Simulation summary

## a free-standing (101) film of 6 cation layers cut from tetragonal (P42/nmc) HfO2, indexed on a 3.6 × 3.6 × 5.2 Å cell, bare, doped with 2 Nd for Hf and 1 O vacancy per 45 Å² cell, dopants in the outermost cation layer
one-shot HSE06 on r²SCAN+rVV10 orbitals and geometries results
remark: not checked against measurements; the doped film is only metastable
solution energy (taking up hexagonal Nd2O3 and giving off monoclinic HfO2): -1.164 eV per Nd